{"formula": "Sr2KTl3O4", "sg": "Cm", "xc": "HSE06+D3(BJ)", "remark": "doubtful: it includes the strain energy of another functional's geometry", "alloy formation enthalpy from the R-3m parent compounds SrTl2O2 and SrK2O2 [meV atom⁻¹]": -76.19}